SrPbTeO6 [P312, #149] was studied in r2SCAN+rVV10, where its density equals 6.36 g/cm³, its energy above competing phases equals -13 meV/atom and its cohesive energy equals 4.44 eV/atom.
Within DFT (r2SCAN), Ba2Pd2Cd(010) [Immm, #71] is found to have a surface energy of 0.51 J/m².